Computed values

PBEsol on HSE06 geometries gives the model's only O atom bonded to one Al, one Ga, one In and one Zn in the amorphous InGaZn4O7 in a stack of amorphous Al2O3 on amorphous InGaZn4O7 (remark: atoms' shifts narrowly missed their lab check; one small model of the interface) an O 1s ΔBE (initial state) vs. the a-InGaZn₄O₇ interior average of 0.01 eV.
HSE06 at r2SCAN's lattice predicts that an O interstitial (Oᵢ) in α-quartz SiO₂ (charge 0, C1 symmetry, local vibrational mode: the highest of 2, in a phonon gap) (remark: its lab check passed, but had no case like this) has a ν_harm of 1076 cm^-1.